Calculated properties

Compound & Space group & System & Functional & Remark & Result \\
\hline
CeNiRu$_2$B$_2$ (201) surface & No. 65 & - & DFT-r2SCAN & - & r2SCAN molecular adsorption energy of H$_2$O -0.88 eV \\
Mg$_3$Zn$_{12}$SnS$_{16}$ (110) surface & No. 217 & - & DFT-r2SCAN & - & surface energy per unit area 0.36 J m-2 \\
ordered Mg$_{0.8}$Zn$_{0.2}$Se (101) surface & No. 4 & - & DFT-r2SCAN & - & surface energy per unit area 0.48 J m-2 \\
Cu2SiO3 & Cmc21 & - & DFT-HSE06 & - & atomic volume 12.7 Å3/atom \\
YCuTe$_2$ & No. 156 & - & r2SCAN+rVV10 & - & crystallographic density D$_x$ 6.09 g/cm^3; energy relative to competing phases 30 meV per atom; cohesive energy (E$_{coh}$) 4.40 eV atom⁻¹ \\
Hf$_7$SiO$_{16}$ & No. 1 & neutral O vacancy, at the O-rich extreme & DFT-r2SCAN & - & formation enthalpy 6.23 eV \\
TbGaO$_3$ (100) surface & No. 62 & - & r2SCAN+rVV10 & 4f levels left out & E$_{vac}$ − E$_{VBM}$ 6.52 eV \\
SnNb$_{16}$V$_{15}$O$_{80}$ & No. 8 & - & DFT-r2SCAN & - & enthalpy of formation -2.66 eV atom⁻¹ \\